Calculated properties

formula	system	method	remark	result
CF4 on dried a-SiO2, free OH density 1.4 × 10¹⁴ cm⁻², with strained, exposed Si	coverage 0.69 per nm², intact	r2SCAN+rVV10	one small patch, and a learned potential made the glass; the surface is metastable, as it has a lower form	distortion energy of the surface on adsorption 0.00 eV; adsorbate strain energy (distortion/interaction analysis) 0.00 eV; interaction energy between the distorted adsorbate and distorted surface -0.34 eV; E_c^nl contribution to E_ads -0.22 eV; change in zero-point energy upon adsorption 0.02 eV; highest harmonic vibrational frequency of the adsorbate 1233 cm-1
Ti(OiPr)4 adsorbed on Mo(110), with half a layer of O in threefold hollows (2×1)	coverage 0.55 per nm², intact	r2SCAN+rVV10	at best metastable, as a reacted form is lower in r2SCAN+rVV10	distortion energy of the surface on adsorption 0.60 eV; adsorbate strain energy (distortion/interaction analysis) 1.46 eV; interaction energy between the distorted adsorbate and distorted surface -4.67 eV; E_c^nl contribution to E_ads -1.38 eV
atomic S adsorbed on hydroxylated α-Al2O3(0001), with 15.3 bridging OH per nm²	coverage 0.73 per nm²	r2SCAN+rVV10	-	distortion energy of the surface on adsorption 0.54 eV; interaction energy between the distorted adsorbate and distorted surface -2.07 eV; E_c^nl contribution to E_ads -0.16 eV; change in zero-point energy upon adsorption 0.04 eV; highest harmonic vibrational frequency of the adsorbate 679 cm-1
RuCp2 adsorbed on bare anatase TiO2(101)	coverage 0.86 per nm², intact	r2SCAN+rVV10	-	distortion energy of the surface on adsorption 0.07 eV; adsorbate strain energy (distortion/interaction analysis) 0.02 eV; interaction energy between the distorted adsorbate and distorted surface -0.75 eV; E_c^nl contribution to E_ads -0.39 eV
(benzene)(1,3-cyclohexadiene)ruthenium adsorbed on TiN(111), with a full layer of NH in the places of the next N	coverage 1.08 per nm², intact	r2SCAN+rVV10	an idealized termination	distortion energy of the surface on adsorption 0.03 eV; adsorbate strain energy (distortion/interaction analysis) 0.00 eV; interaction energy between the distorted adsorbate and distorted surface -0.69 eV; E_c^nl contribution to E_ads -0.55 eV
GaEt3 adsorbed on Si(100)-(2×1), with one NH2 and one H on each dimer, and every NH2 on the same side of the row	coverage 0.85 per nm², intact	r2SCAN+rVV10	-	distortion energy of the surface on adsorption 0.18 eV; adsorbate strain energy (distortion/interaction analysis) 0.25 eV; interaction energy between the distorted adsorbate and distorted surface -1.53 eV; E_c^nl contribution to E_ads -0.44 eV
ZnMe2 adsorbed on amorphous HfO2 with 6.7 OH per nm²	coverage 0.84 per nm², intact	r2SCAN+rVV10	one small patch, and a learned potential made the glass	distortion energy of the surface on adsorption 0.07 eV; adsorbate strain energy (distortion/interaction analysis) 0.10 eV; interaction energy between the distorted adsorbate and distorted surface -0.99 eV; E_c^nl contribution to E_ads -0.35 eV
iPrOH adsorbed on a free monolayer of MoS2	coverage 0.72 per nm², intact	r2SCAN+rVV10	-	distortion energy of the surface on adsorption 0.00 eV; adsorbate strain energy (distortion/interaction analysis) 0.00 eV; interaction energy between the distorted adsorbate and distorted surface -0.33 eV; E_c^nl contribution to E_ads -0.23 eV
atomic F adsorbed on fluorinated monoclinic ZrO2(-111), with 18.0 F per nm²	coverage 0.75 per nm²	r2SCAN+rVV10	the surface is metastable, as it has a lower form; a bond of the surface opens	distortion energy of the surface on adsorption 3.56 eV; interaction energy between the distorted adsorbate and distorted surface -5.39 eV; E_c^nl contribution to E_ads 0.15 eV; change in zero-point energy upon adsorption 0.06 eV; highest harmonic vibrational frequency of the adsorbate 577 cm-1
butanal adsorbed on amorphous Si3N4 with 4.3 NH2 and 4.3 NH per nm²	coverage 0.86 per nm², intact	r2SCAN+rVV10	one small patch, and a learned potential made the glass; the surface is metastable, as it has a lower form; at best metastable, as a reacted form is lower in r2SCAN+rVV10	distortion energy of the surface on adsorption 1.45 eV; adsorbate strain energy (distortion/interaction analysis) 1.88 eV; interaction energy between the distorted adsorbate and distorted surface -4.13 eV; E_c^nl contribution to E_ads -0.38 eV
dicobalt hexacarbonyl tert-butylacetylene adsorbed on bare amorphous InGaZnO4	coverage 0.86 per nm², intact	r2SCAN+rVV10	one small patch, and a learned potential made the glass	distortion energy of the surface on adsorption 0.07 eV; adsorbate strain energy (distortion/interaction analysis) 0.10 eV; interaction energy between the distorted adsorbate and distorted surface -1.64 eV; E_c^nl contribution to E_ads -0.75 eV
CH4 adsorption on clean P6_3mc ZnO(10-10)	coverage 0.75 per nm², intact	r2SCAN+rVV10	-	distortion energy of the surface on adsorption 0.02 eV; adsorbate strain energy (distortion/interaction analysis) 0.02 eV; interaction energy between the distorted adsorbate and distorted surface -0.36 eV; E_c^nl contribution to E_ads -0.13 eV; change in zero-point energy upon adsorption 0.03 eV; highest harmonic vibrational frequency of the adsorbate 3143 cm-1
PH3 adsorbed on Ru(0001)-(2×2)-O with 0.25 ML O in hcp hollows	coverage 0.99 per nm², intact	r2SCAN+rVV10	at best metastable, as a reacted form is lower in r2SCAN+rVV10	distortion energy of the surface on adsorption 0.04 eV; adsorbate strain energy (distortion/interaction analysis) 0.08 eV; interaction energy between the distorted adsorbate and distorted surface -2.14 eV; E_c^nl contribution to E_ads -0.28 eV; change in zero-point energy upon adsorption 0.11 eV; highest harmonic vibrational frequency of the adsorbate 2416 cm-1